Computed values

With HSE06 hybrid DFT, we obtain for AuAgF<sub>6</sub> in R-3, rhombohedral an electronic permittivity of 7.29, a refractive index of 2.70, a birefringence of 0.093, a reflectance below the gap of 0.211 and an electronic polarisability of 21.8 Å³ per formula unit.

With r2SCAN+rVV10, we obtain for Ba3FeUS6 in R-3c (at 300 K) a lattice thermal conductivity (a) of 1.4 W/(m K), a lattice thermal conductivity (b) of 1.4 W/(m K) and a lattice thermal conductivity (c) of 1.9 W/(m K).

Calculations on Ba<sub>2</sub>I<sub>3</sub>Br in C2/m, monoclinic with r2SCAN+rVV10 yield a rms displacement at 298 K (Ba, a) of 0.160 Å, a rms displacement at 298 K (Ba, b) of 0.146 Å, a rms displacement at 298 K (Ba, c) of 0.178 Å, a rms displacement at 298 K (I, a) of 0.169 Å, a rms displacement at 298 K (I, b) of 0.167 Å and a rms displacement at 298 K (I, c) of 0.171 Å.

Calculations on BaSi2O2N2 in Cmc21 with r2SCAN meta-GGA (remark: has imaginary modes) yield a most imaginary phonon frequency of -15 cm-1, a highest phonon frequency of 1092 cm-1 and a highest longitudinal phonon frequency at gamma of 1087 cm-1.